First-principles data

- hydroxylated h-La2O3(0001) with 10.0 OH nm⁻², Al atom (in AlClHO; bonded to O and Cl, and to 2 O of the surface) of the adsorbed product of the step O-AlCl2* + H2O → O-AlCl(OH)* + HCl (earlier: AlCl3 monomer binds at O-H and loses Cl as HCl), coverage 0.83 × 10¹⁴ cm⁻²: r²SCAN ΔSCF on r²SCAN+rVV10 geometries (remark: not checked against measurements; one of several forms of this termination; the surface is metastable, as it has a lower form; the product may have lower forms) Al 2p3/2 XPS shift due to initial-state effects, relative to Al with 3 bonded Cl neighbors in AlCl3 vapor -4.20 eV